Simulation summary

PET-OMat-S (machine-learned potential) run on In2AsSb (R3m), neutral In-on-As antisite (site 1 of 2), 32-atom cell, from the pure elements finished: formation enthalpy = 1.53 eV
DFT-r2SCAN run on Au2P3 (C2/m) finished: formation energy per atom = -0.17 eV/atom [experimental value: formation enthalpy -97.5 kJ/mol (one of two discordant reported values)]
DFT-PBEsol run on (1 1 0)-oriented Ni1 O2 surface (I4/m), 20.0 Å thick layer finished: vacuum work function = 7.46 eV
revPBE+SOC run on Ag1 Al3 Cu3 Pt5 (P2/m) finished: mean density of states in a window of roughly ±0.4 eV centred on EF = 0.224 states/eV per atom
DFT-PBE run on (1 0 0)-oriented Hf1 O2 surface (Pca21), 7.8 Å thick layer (remark: doubtful: it includes the strain energy of another functional's geometry) finished: surface energy σ = 1.18 J/m^2
DFT (LDA) run on ScGe2SbTe5 (P3m1) finished: Hill-averaged shear modulus GH = 31.50 GPa, Hill Young's modulus EH = 77.62 GPa, stiffness matrix element C11 = 93.71 GPa, stiffness matrix element C12 = 24.16 GPa
DFT-PBE run on As1 Cr1, (010)-cut slab, about 7 Å thick, with phosphorus in place of the outermost arsenic finished: nearest-neighbor distance averaged over all atoms = 2.384 Å, vertical distance between the top and bottom atoms = 5.351 Å, first-neighbor distance from a substitutional site to the film's host atoms = 2.357 Å
EAM (force field) run on Mo1 Ta1 W2 (Ama2) finished: bulk modulus B0 = 269 GPa